DFT results

[HSE06] Cs2NpBr6 in Fm-3m (remark: not the ground state): maximum site-projected spin moment = 3.123 μB